* Ni2CrGeO6 (space group P1): r2SCAN+U formation energy -1.7 eV/atom
* tetragonal Cr₂SiO₆ (space group P4₂/mnm, no. 136): HSE06 formation energy -2.1 eV/atom
* Sr2PbTeSe2 (space group I4/mmm): r2SCAN+rVV10 formation energy -1.7 eV/atom
* tetragonal Cu₄MnC₂S₂ (space group P4̄2m, no. 111): r2SCAN+rVV10 formation energy 0.0 eV/atom
* MoFePt2 (space group I4/mmm): r²SCAN formation energy -0.3 eV/atom
* monoclinic ZnMg₃Sr₂P₄ (space group C2/m, no. 12): LAK formation energy -1.0 eV/atom
* Cu4Mn3FeIn8O20 (space group P-6m2): r2SCAN+U formation energy -1.7 eV/atom
* CoWO4(CO2) (space group Pc): r2SCAN+U formation energy -1.8 eV/atom
* tetragonal Zn₃PtPdIrCoCr (space group P4mm, no. 99): r²SCAN formation energy -0.4 eV/atom
* monoclinic SnCu₂PS₄F (space group P2₁/c, no. 14): r2SCAN+rVV10 formation energy -0.7 eV/atom
* Ge2S3F2 (space group P21/c): r²SCAN formation energy -1.2 eV/atom
* orthorhombic Cr₃CuTeS₄ (space group Pna2₁, no. 33): r²SCAN formation energy -0.7 eV/atom